{"formula": "orthorhombic InBr(110) grown on tetragonal ZrO2(100)", "xc": "r²SCAN+rVV10 with HSE06 band edges", "valence band offset (InBr relative to ZrO2) [eV]": 3.10, "conduction band offset (InBr relative to ZrO2) [eV]": -1.29}